According to r2SCAN, Sc2Ag5Al (R-3m) (-3% uniaxial strain along [11-20]) has a density of states N(E) averaged over approximately E_F ± 0.2 eV of 0.566 states/eV per atom.
At the PBE level, LiIn (Fd-3m) shows a density of states N(E) averaged over approximately E_F ± 0.2 eV of 0.208 states/eV per atom and a mean Fermi speed of 6.284 10⁵ m/s.
At the PBE level, Cu3Sb2P4 (P-43m) shows a density of states N(E) averaged over approximately E_F ± 0.2 eV of 0.518 states/eV per atom.
According to LDA, hexagonal YNbSe4 (No. 187) has a density of states N(E) averaged over approximately E_F ± 0.2 eV of 1.117 states/eV per atom.